Calculated properties

Crystal  Space group  System  Functional  Defect formation energy at mid-gap [eV]
Ba3(AsO4)2  R-3m  As vacancy, in the growth that favours it most  r2SCAN with HSE06 band edges  3.97